Ti6CN5 (P-3m1, trigonal), P-for-N substitution (site 3 of 3), substituted fraction x = 1/20
functional: r2SCAN
lattice constant a: 3.026 Å
lattice constant c: 14.87 Å
mean distance from the doped site to its 6 nearest neighbours: 2.306 Å
change in volume per atom: 2.510 %

HfSSe (P-1), P substituting for S, 1 in 12
functional: r2SCAN+D3(BJ)
lattice constant a: 6.375 Å
lattice constant b: 7.022 Å
lattice constant c: 7.050 Å
mean distance from the doped site to its 3 nearest neighbours: 2.523 Å
change in volume per atom: -1.162 %

BiS2 (C2/m), I substituting for S (site 4 of 4), 1 in 24
functional: r2SCAN+D3(BJ)
lattice constant a: 16.00 Å
lattice constant b: 4.039 Å
lattice constant c: 11.47 Å
mean distance from the doped site to its nearest neighbour: 2.883 Å
change in volume per atom: 2.762 %

Sr2NH (P-3m1)
functional: PBEsol
lattice constant a: 3.690 Å
lattice constant c: 6.465 Å
density: 4.144 g/cm³
mean distance to the nearest neighbour: 2.613 Å
mean distance from Sr to its 6 nearest neighbours: 2.680 Å

HfRh4NiZn2 (P4/mmm)
functional: PBEsol
lattice constant a: 4.271 Å
lattice constant c: 6.036 Å

ordered In0.375Al0.625N (Cm, monoclinic), Pb-for-Al substitution (site 4 of 5), substituted fraction x = 1/10
functional: r2SCAN
lattice constant a: 12.13 Å
lattice constant b: 3.285 Å
lattice constant c: 11.51 Å
mean distance from the doped site to its 4 nearest neighbours: 2.285 Å
change in volume per atom: 3.871 %

AgTeF6 (P-31c, trigonal)
functional: PBEsol
lattice constant a: 5.727 Å
lattice constant c: 10.47 Å

ordered SrHf0.75Zr0.25O3 (P-1, triclinic), Y-for-Sr substitution (site 2 of 2), substituted fraction x = 1/8
functional: r2SCAN
lattice constant a: 5.734 Å
lattice constant b: 5.809 Å
lattice constant c: 8.157 Å
mean distance from the doped site to its 8 nearest neighbours: 2.526 Å
change in volume per atom: -0.915 %

ilmenite-type ZnGeO3 (R-3, rhombohedral), P-for-Ge substitution, substituted fraction x = 1/8
functional: r2SCAN
lattice constant a: 4.958 Å
lattice constant c: 13.97 Å
mean distance from the doped site to its 6 nearest neighbours: 1.737 Å
change in volume per atom: 0.512 %

ordered HgSe0.5Te0.5 (R3m, rhombohedral), Li-for-Hg substitution (site 1 of 8), 4.17% Li substitution
functional: r2SCAN
lattice constant a: 4.495 Å
lattice constant c: 88.17 Å
mean distance from the doped site to its 4 nearest neighbours: 2.619 Å
change in volume per atom: -0.992 %

BeZnS2 (Pna21)
functional: r2SCAN
lattice constant a: 6.238 Å
lattice constant b: 7.253 Å
lattice constant c: 5.949 Å

In2GaTe3 (I4/mmm)
functional: r2SCAN
lattice constant a: 4.361 Å
lattice constant c: 18.15 Å
density: 6.564 g/cm³
mean distance to the nearest neighbour: 3.002 Å
shortest distance between two atoms: 3.001 Å

Ge2STe (R3m)
functional: PBEsol
lattice constant a: 3.970 Å
lattice constant c: 19.70 Å

TaPd9Ga2 (P4/mmm, tetragonal)
functional: r2SCAN
lattice constant a: 3.911 Å
lattice constant c: 11.66 Å

rock-salt SnTe (Fm-3m), Re substituting for Sn, 1 in 16
functional: r2SCAN
lattice constant a: 6.307 Å
mean distance from the doped site to its 6 nearest neighbours: 2.769 Å
change in volume per atom: -3.040 %

Al6N3P2As (Pm)
functional: r2SCAN
lattice constant a: 6.082 Å
lattice constant b: 3.483 Å
lattice constant c: 8.472 Å

CsAg2Br3 (Cmcm, orthorhombic)
functional: r2SCAN
lattice constant a: 10.58 Å
lattice constant b: 13.56 Å
lattice constant c: 5.817 Å

La3Ir8In (Cm, monoclinic), Ru-for-Ir substitution (site 2 of 4), substituted fraction x = 1/24
functional: r2SCAN
lattice constant a: 9.391 Å
lattice constant b: 5.429 Å
lattice constant c: 9.408 Å
mean distance from the doped site to its 6 nearest neighbours: 2.705 Å
change in volume per atom: 0.041 %

Ti2WMn3 (P4/mmm, tetragonal)
functional: PBEsol
lattice constant a: 2.946 Å
lattice constant c: 8.854 Å

ZnAlSbTe (Cm, monoclinic)
functional: PBEsol
lattice constant a: 7.500 Å
lattice constant b: 4.330 Å
lattice constant c: 7.489 Å
density: 4.950 g/cm³
mean distance to the nearest neighbour: 2.629 Å
mean distance from Zn to its 4 nearest neighbours: 2.648 Å

CaIrO3-type MgSiO3, Co-for-Mg substitution, substituted fraction x = 1/6
functional: HSE06
lattice constant a: 2.683 Å
lattice constant b: 9.136 Å
lattice constant c: 6.643 Å
mean distance from the doped site to its 8 nearest neighbours: 2.209 Å
change in volume per atom: 0.741 %

Ti15PtC10 (R3m, rhombohedral)
functional: r2SCAN
lattice constant a: 6.103 Å
lattice constant c: 29.53 Å

Gd7RuI12 (R-3, rhombohedral), Br-for-I substitution (site 2 of 2), 8.33% Br substitution
functional: PBEsol
lattice constant a: 15.45 Å
lattice constant c: 10.70 Å
mean distance from the doped site to its 3 nearest neighbours: 2.936 Å
change in volume per atom: 0.057 %

Cu2ZnIn2S5 (P1, triclinic), Tl-for-In substitution (site 1 of 2), substituted fraction x = 1/8
functional: r2SCAN
lattice constant a: 3.917 Å
lattice constant b: 5.486 Å
lattice constant c: 10.34 Å
mean distance from the doped site to its 4 nearest neighbours: 2.574 Å
change in volume per atom: 0.522 %

CoNi7Ge4 (Pm, monoclinic)
functional: r2SCAN
lattice constant a: 5.117 Å
lattice constant b: 3.755 Å
lattice constant c: 7.187 Å

PtTe (R-3m, rhombohedral), Al-for-Pt substitution, substituted fraction x = 1/14
functional: r2SCAN+D3(BJ)
lattice constant a: 3.979 Å
lattice constant c: 20.01 Å
mean distance from the doped site to its 6 nearest neighbours: 2.684 Å
change in volume per atom: 0.250 %

Sc2FeAg (P4/mmm)
functional: r2SCAN
lattice constant a: 3.143 Å
lattice constant c: 7.047 Å
density: 6.052 g/cm³
mean distance to the nearest neighbour: 2.760 Å
shortest distance between two atoms: 2.676 Å

CrV2MoO6 (R3, rhombohedral), Al-for-Mo substitution, substituted fraction x = 1/4
functional: r2SCAN
remark: not the ground state; doubtful
lattice constant a: 5.010 Å
lattice constant c: 13.94 Å
mean distance from the doped site to its 6 nearest neighbours: 1.969 Å
change in volume per atom: -1.671 %

FePtNi2 (I-4m2), Mo substituting for Fe, 20% Mo
functional: PBEsol
lattice constant a: 3.640 Å
lattice constant c: 7.287 Å
mean distance from the doped site to its 12 nearest neighbours: 2.583 Å
change in volume per atom: 1.254 %

Co3Si (P6_3/mmc, hexagonal), Re-for-Si substitution, substituted fraction x = 1/6
functional: r2SCAN
lattice constant a: 4.918 Å
lattice constant c: 3.933 Å
mean distance from the doped site to its 12 nearest neighbours: 2.463 Å
change in volume per atom: 1.667 %

Hf2Se3 (Cc, monoclinic), S-for-Se substitution (site 3 of 6), substituted fraction x = 1/24
functional: r2SCAN
lattice constant a: 11.15 Å
lattice constant b: 6.448 Å
lattice constant c: 13.03 Å
mean distance from the doped site to its 4 nearest neighbours: 2.506 Å
change in volume per atom: -0.376 %

Rh2Pd (P-3m1)
functional: r2SCAN
lattice constant a: 2.713 Å
lattice constant c: 6.638 Å
density: 12.25 g/cm³
mean distance to the nearest neighbour: 2.666 Å
shortest distance between two atoms: 2.642 Å